Sr4BiAs2 (I-42d, #122)
functional: r2SCAN+rVV10
unscreened Drude plasma frequency ħω_p: 1.66 eV
lowest plasmon energy: 12.51 eV
percentage of solar radiation absorbed by an opaque slab: 71 %
visible light transmission (VLT) through a 10 nm film: 75 %
width of the hyperbolic region: 0.00 eV
average interband ε₂ between 800 and 2500 nm: 7.4

LaMnCo2 (Pmmn, #59)
functional: r2SCAN meta-GGA
distance between nearest cobalt atoms: 2.42 angstrom
nearest-neighbour Mn–Co distance: 2.45 angstrom
nearest-neighbour La–Co distance: 2.81 angstrom

Pt2SnS6 (C2/m, #12)
functional: r2SCAN+rVV10
conduction-band effective mass: 0.76 m0

Sr2AuZn3Ge4 (P-4m2, #115)
functional: r2SCAN meta-GGA
strontium 4d density of states at the Fermi energy per eV per strontium atom: 0.26
gold 5d density of states at the Fermi energy per eV per gold atom: 0.14
zinc 3d density of states at the Fermi energy per eV per zinc atom: 0.015
germanium 4s density of states at the Fermi energy per eV per germanium atom: 0.029
germanium 4p density of states at the Fermi energy per eV per germanium atom: 0.44

TlAlV2O8 (C2/m, #12)
functional: r2SCAN meta-GGA
energy offset between the first and second valence bands: 0.31 eV

Y2BiSe (R-3m, #166)
functional: r2SCAN+rVV10
remark: metallic, and in good metals electrons carry most of the heat
bulk-to-shear modulus ratio: 1.67
longitudinal wave speed cL: 4.25 km/s
shear wave velocity: 2.45 km/s
average sound velocity: 2.72 km/s
Debye temperature: 269 K
minimum lattice thermal conductivity: 0.56 W/mK

Ti2FeRu2Rh3B2 (Pbam, #55)
functional: r2SCAN meta-GGA
Drude plasma energy ħΩ_p: 2.23 eV
rms Fermi velocity ⟨v_F²⟩^(1/2): 2.88 ×10⁵ m/s
ρλ: 31.0 ×10⁻¹⁶ Ω m²
lowest free-carrier plasma energy: 1.44 eV
Drude plasma energy (maximum over directions): 3.22 eV
product of bulk resistivity and mean free path (ρ0λ) along the optimal axis: 16.1 ×10⁻¹⁶ Ω m²

ThTc2Si2 (I4/mmm, #139)
functional: r2SCAN meta-GGA
volume per atom: 17.8 Å^3/atom

CuPdO2 (Pmmm)
functional: r2SCAN meta-GGA
mean combined spin moment of each Cu atom and the polarization it induces: 0.76 μ_B

Ca2PdGa3 (Cm, #8)
functional: r2SCAN meta-GGA
density of states at the Fermi energy: 0.32 per eV per atom

Co2CrSi (Fm-3m)
functional: r2SCAN meta-GGA
imaginary part of the interband dielectric function at 0.5 eV: 23
imaginary part of the interband dielectric function at 0.75 eV: 25
imaginary part of the interband dielectric function at 1 eV: 23
imaginary part of the interband dielectric function at 1.25 eV: 16
imaginary part of the interband dielectric function at 1.5 eV: 11
imaginary part of the interband dielectric function at 2 eV: 14

NaCrZr2F11 (C2/m, #12)
functional: r2SCAN+U
electric field gradient (EFG) Vzz at sodium nuclei: 1.71 ×10²¹ V/m²
EFG asymmetry (Na): 0.35
Na quadrupolar coupling magnitude: 4.30 MHz
highest ν_NQR(Na): 2.20 MHz
electric field gradient (EFG) Vzz at chromium nuclei: 11.5 ×10²¹ V/m²
EFG asymmetry (Cr): 0.06

TaB3 (C2/m, #12)
functional: r2SCAN meta-GGA
electric field gradient (EFG) Vzz at tantalum nuclei: 1.36 ×10²¹ V/m²
EFG asymmetry (Ta): 0.67
Ta quadrupolar coupling magnitude: 105 MHz
highest ν_NQR(Ta): 21.3 MHz

FrHgCmSe3 (Cmcm, #63)
functional: r2SCAN+rVV10
electron DOS effective mass: 0.27 m0
CB effective density of states at 300 K: 3.5e+18 per cm³
energy separation to the next conduction band of the same spin: 0.72 eV
hole effective mass: 0.98 m0
hole density-of-states effective mass: 1.4 m0
VB effective density of states at 300 K: 4.3e+19 per cm³

RbZr2(AsO4)3 (R-3c, #167)
functional: r2SCAN meta-GGA
hole effective mass in the ab plane: 2.5 m0
effective mass of holes in the c direction: 7.1 m0

GdTc4Ge2 (Cmmm)
functional: r2SCAN meta-GGA
electric field gradient (EFG) Vzz at gadolinium nuclei: -8.45 ×10²¹ V/m²
EFG asymmetry (Gd): 0.15
Gd quadrupolar coupling magnitude: 260 MHz
highest ν_NQR(Gd): 130 MHz
electric field gradient (EFG) Vzz at germanium nuclei: 5.13 ×10²¹ V/m²
EFG asymmetry (Ge): 0.00